First-principles data

Crystal & Symmetry & Case & Theory & Remark & ΔE vs. P4/mmm order [meV/atom] \\
\hline
ordered Sc$_{0.5}$Ga$_{0.5}$N & Fd$\bar{3}$m, #227 & - & DFT-PBEsol & - & -52.00 \\
SnPbS$_{2}$ & Fd$\bar{3}$m, #227 & - & DFT-r2SCAN & doubtful: it includes the strain energy of another functional's geometry & -0.072 \\
Zr3TiN4 & Imma & - & WC & doubtful: it includes the strain energy of another functional's geometry & -0.102 \\
Pb$_{3}$CdTe$_{4}$ & Imma, #74 & - & DFT (LDA) & doubtful: it includes the strain energy of another functional's geometry & -5.536 \\
ZrNbN$_{2}$ & Imma, #74 & - & DFT-r2SCAN & doubtful & -12.59 \\
CsSnI$_{2}$Br perovskite & P4/mmm, #123 & Pmmm site ordering & DFT-r2SCAN & - & 0.010 \\
ordered MgS$_{0.25}$Se$_{0.25}$Te$_{0.5}$ & P4mm, #99 & - & PET-OMAD-S (machine-learned potential) & - & -32.59 \\
Pb4SSe3 & Imma & - & revPBE & doubtful: it includes the strain energy of another functional's geometry & -0.707 \\